DFT results

crystal	space group	system	functional	magnetic moment [μB/atom]
Co3O4	Fd-3m	+2.4% biaxial strain in the (111) plane	PW91	0.00